Simulation summary

r2SCAN meta-GGA run on BaCuP2O7 (P-1), (010) surface, ending in 2 O over Cu finished: moment within spheres of topmost atoms (Cu) = 0.70 μB
r2SCAN meta-GGA run on Nb0.75Mn0.25NiP (Pnma), random alloy finished: mixing energy = 16.1 meV/atom, interaction parameter = 0.257 eV per shared site, density = 7.55 g/cm³, volume above Vegard's law = 0.6 %
r2SCAN+rVV10 with HSE06 band edges run on Cd2SeS (P3m1, No. 156), point defect Se_Cd, site 1b at 1/3 2/3 0.48, in the growth that favours it most (remark: further charges may be stable) finished: formation energy with Fermi level at valence band top (charge +2) = 0.72 eV, formation energy with Fermi level at valence band top (charge +1) = 0.97 eV, formation energy with Fermi level at valence band top (charge 0) = 1.60 eV, formation energy with Fermi level at valence band top (charge -1) = 3.21 eV, formation energy with Fermi level at valence band top (charge -2) = 4.62 eV
r2SCAN with HSE06 band edges run on CuInSeS (Cc, No. 9), point defect N_S, in the growth that favours it most finished: formation energy with Fermi level at valence band top (charge 0) = 3.11 eV, formation energy with Fermi level at valence band top (charge -1) = 3.16 eV
r2SCAN with HSE06 band edges run on sulvanite Cu3VS4 (P-43m, No. 215), point defect P_S finished: unpaired electrons (charge 0) = 1, unpaired electrons (charge -1) = 0.00
r2SCAN with HSE06 band edges run on MgBeSn2P4 (I-4), interstitial H, in the growth that favours it most finished: formation energy with Fermi level at valence band top (charge +1) = 0.55 eV, formation energy with Fermi level at valence band top (charge 0) = 2.07 eV, formation energy with Fermi level at valence band top (charge -1) = 3.04 eV
r2SCAN meta-GGA run on YRh2Ge2 (I4/mmm, No. 139), (001) slab, terminated by a half layer of Y, with Ge beneath finished: surface energy = 1.31 J/m2
r2SCAN meta-GGA run on V2RhC (P6_3/mmc, No. 194), point defect Vac_V[0], V-rich finished: unrelaxed formation energy = 4.01 eV, change of net moment = 0.0 μB
r2SCAN meta-GGA run on YAgSn (P6_3mc, No. 186), point defect V_Ag[0], Ag-rich finished: unrelaxed formation energy = 1.04 eV, change of net moment = 0.0 μB
HSE06 hybrid DFT run on Rb2PdF6 (Fm-3m), S on F's site finished: transition level above valence band (+1/0) = 2.12 eV, transition level below conduction band (+1/0) = 2.49 eV, transition level above valence band (0/-1) = 4.52 eV, transition level below conduction band (0/-1) = 0.09 eV
r2SCAN with HSE06 band edges run on trirutile ZnTa2O6, point defect Zn_i, in the growth that favours it most (remark: further charges may be stable) finished: formation energy with Fermi level in mid gap = -0.49 eV
r2SCAN meta-GGA run on gamma′-Ni3Al (Pm-3m, No. 221), (111) slab, Ni3Al-terminated, with Ni3Al beneath finished: surface energy = 2.12 J/m2
DD-RSH-CAM run on C12H10CdN2O8 (P2/c), N vacancy finished: transition level above valence band (+1/0) = 2.92 eV, transition level below conduction band (+1/0) = 2.33 eV, transition level above valence band (0/-1) = 4.20 eV, transition level below conduction band (0/-1) = 1.05 eV
HSE06 hybrid DFT run on hexagonal La2O3 (P-3m1, No. 164), Hf_La–V_La complex finished: metastable transition level above valence band (0/-1) = 2.27 eV, metastable transition level below conduction band (0/-1) = 3.03 eV, metastable transition level above valence band (-1/-2) = 1.08 eV, metastable transition level below conduction band (-1/-2) = 4.23 eV
HSE06 hybrid DFT run on HfO2 (Pca21), Ti on Hf's site next to a vacancy of O finished: metastable transition level above valence band (+1/0) = 4.22 eV, metastable transition level below conduction band (+1/0) = 1.86 eV, metastable transition level above valence band (0/-1) = 4.21 eV, metastable transition level below conduction band (0/-1) = 1.87 eV, metastable transition level above valence band (-2/-3) = 5.61 eV, metastable transition level below conduction band (-2/-3) = 0.48 eV
HSE06 hybrid DFT run on bixbyite Y2O3, N_O–Si_Y complex (remark: N_O–Si_Y(+5) has rearranged away from the named sites; N_O–Si_Y(+5) may not be converged) finished: binding energy (positive if they attract) (Fermi level at the host's own trapped hole's level) = 0.42 eV